First-principles data

An O atom (bonded to 3 Ga; 2.94 Å from the defect) at an O vacancy holding one H (charge +1; as H on metal; the missing O was bonded to 3 Ga; nearest metals Ga at 1.8 Å, Ga at 2.0 Å, Ga at 2.3 Å, Ga at 3.1 Å and Ga at 3.2 Å) in amorphous Ga2O3 was studied in r²SCAN (remark: such values missed their lab check; a learned potential made the glass), where its quadrupole coupling C_Q of ¹⁷O equals 4.68 MHz and its field-gradient asymmetry η equals 0.27.